First-principles data

Ag₈CuIn₅ in P3m1, Zn atom occupying an Ag lattice site (Zn_Ag) (site 6 of 8), doped with 12.5% zinc; r2SCAN meta-GGA; DOS near E_F (about ±0.4 eV) 0.319 states/eV per atom
Mg2C3 in C2/m, W substituting for Mg, 1 in 16; DFT (PBEsol) (remark: doubtful: the moment doesn't fit the electron count, so bands are partly filled on this k-mesh); cell spin magnetic moment 0.893 μ_B; maximum local spin moment 0.388 μ_B
CrAsTe in P213; r2SCAN meta-GGA; hole conductivity effective mass (directional harmonic mean) 0.314 m₀; maximum local spin moment 3.150 μ_B
KLiCu₂Cl₄(001) slab in I222, thickness t = 4.0 Å; MACE-MPA-0+D3(BJ) (machine-learned potential); E_surf 0.22 J m⁻²
Cu7Al6 in R-3m; HSE06 hybrid DFT; computed band gap E_g 0.00 eV
MgCu₅Ga₂ in P4/mmm, neutral Cu-site vacancy (V_Cu) (14-fold site), 32 atoms per supercell; r2SCAN+D3(BJ); DOS near E_F (about ±0.4 eV) 0.268 states/eV per atom
GaAlBAs₂P in C2; r2SCAN meta-GGA; hole conductivity effective mass (directional harmonic mean) 0.235 m₀; GaAlBP₃–GaAlBAs₃ mixing energy (Imm2 endmembers as reference) 9.351 meV/atom
HfNb₂Al₄ in I4/mmm; r2SCAN meta-GGA; DOS near E_F (about ±0.4 eV) 0.384 states/eV per atom